| crystal | symmetry | case | functional | result |
|---|---|---|---|---|
| La4Rh | I41/amd | Sr substituting for La, 1 in 24 | r²SCAN | lattice constant a 8.916 Å; lattice constant c 8.816 Å; mean distance from the doped site to its nearest neighbour 2.976 Å; change in volume per atom 1.087 % |
| LaYGa2O6 | R32 | - | HSE06 | formation energy -2.78 eV/atom |